La2Si3N4O3 (P-421m): theory against experiment

Lattice constant c. Experiment gives 5.11 Å. Calculations give 5.101 Å with PBEsol and 5.166 Å with PBE.

Lattice constant a. In the lab it is 7.89 Å. Calculations give 7.768 Å with PBEsol and 7.828 Å with PBE.